Computed values

- LaCo2Zn5 (Immm), (010) surface, 10.8 Å film: DFT-HSE06 theoretical band gap 0.00 eV
- orthorhombic Al$_5$P$_3$Sb$_2$ (Imm2), (100) facet, 6.1 Å slab: HISS IP 5.88 eV
- InGa4As5 (I-4m2): DFT-HSE06 theoretical band gap 0.96 eV [experimental value: Ga0.8In0.2As (alloy, F-43m): band gap = 1.13 eV (film, 300 K, direct; epitaxial single crystal on (100) GaAs, n = 1e17-1e18 cm-3, electroreflectance)]
- trigonal GeInTe$_3$ (P-31m): r²SCAN+D3(BJ) unit-cell parameter a 7.145 angstrom, unit cell dimension c 7.225 angstrom
- trigonal CInTiV (P-3m1), Sn-on-In substitution, 1 out of 8: DFT (LDA) D(E) averaged from about 0.4 eV below to about 0.4 eV above E$_F$ 0.559 states/eV per atom
- InGa4P4Sb (Cm): DFT-PBEsol volume 22.6 Å³ per atom
- orthorhombic B$_3$Ga$_2$P$_5$ (Imm2), neutral B vacancy (site 2 of 2), 30 atoms/cell: DFT-r2SCAN theoretical HOMO-LUMO energy gap ΔE$_{HL}$ 0.000 eV
- tetragonal HfN$_2$Zn (I-42d), (110) facet, 5.0 Å slab: DFT-PBEsol E$_{vac}$ − E$_{CBM}$ 2.70 eV
- Sc2Hf3N4 (P-3m1), (10-11) surface, 10.8 Å film: r²SCAN+D3(BJ)-ATM+SOC work function 3.40 eV
- rhombohedral Ge$_3$Se$_3$SnTe (R3m), (11-20) facet, 8.1 Å slab: DFT-HSE06 mean NN distance 2.626 angstrom, extent of the slab's atomic coordinates along the surface normal 6.378 angstrom, smallest interatomic separation 2.497 angstrom
- tetragonal CaGa$_2$GePd (I4mm), neutral interstitial B atom, pure-element reservoirs, 25-atom supercell: DFT-HSE06 (remark: doubtful: it includes the strain energy of another functional's geometry) ΔE$_f$ 2.46 eV
- α-quartz O$_2$Si (P3$_2$21), Na-on-Si substitution, doped with 11.1% sodium: r²SCAN+D3(BJ)-ATM (remark: doubtful: the cells may differ in a second way, such as a distortion that only some of them made, so their differences needn't come from the stated change) net μ$_{spin}$ per cell 1 μ_B, highest spin magnetic moment among all atomic sites 0.405 μ_B
- cubic O$_8$Sr$_6$Zr (Fm-3m): MS2 theoretical largest gap near E$_F$ 4.053 eV, theoretical HOMO-LUMO energy gap ΔE$_{HL}$ 4.053 eV
- tetragonal Ag$_4$Se$_5$Sn (I4/m), (001) facet, 5.5 Å slab: HISS (remark: doubtful: it includes the strain energy of another functional's geometry) surface energy 0.22 J/m2
- monoclinic PRuSe (P2$_1$/c): PET-OMAD-S (machine-learned potential) volume 16.0 Å³ per atom
- TiTaMo2 (Cmcm), (001) surface, 9.0 Å film: HSE12 D(E) averaged from about 0.2 eV below to about 0.2 eV above E$_F$ 0.657 states/eV per atom
- monoclinic Mg$_3$S$_2$Se (Cm): mBJ m$_e$* 0.32 m₀
- GeO, As-on-O substitution in a sheet, doped with 6.25% arsenic: DFT-PBEsol (remark: doubtful) work function 4.96 eV
- NiPd5Fe2 (I4/mmm): DFT-r2SCAN net spin moment 1.15 μB/atom
- orthorhombic Al$_6$As$_5$Sb (C222), neutral As vacancy (site 2 of 3), 24 atoms/cell: DFT (LDA) (remark: doubtful) net μ$_{spin}$ per cell 0.405 μ_B, highest spin magnetic moment among all atomic sites 0.133 μ_B
- tetragonal Cu$_2$F$_8$Zr (I422): DFT-r2SCAN (remark: doubtful) harmonic mean of the directional hole effective masses 7.003 m₀
- MgYAl (P63/mmc), (10-10) surface, 17.4 Å film: SOGGA surface energy 1.61 J/m2
- cubic Pd$_{12}$W (Im-3), (001) facet, 11.0 Å slab: HSEsol (remark: doubtful: it includes the strain energy of another functional's geometry) surface energy 1.90 J/m2
- tetragonal F$_2$Fe$_2$OSe$_2$Sr$_2$ (I4/mmm), (100) facet, 8.0 Å slab: DFT-PBEsol mean NN distance 2.286 angstrom, extent of the slab's atomic coordinates along the surface normal 6.530 angstrom, smallest interatomic separation 1.915 angstrom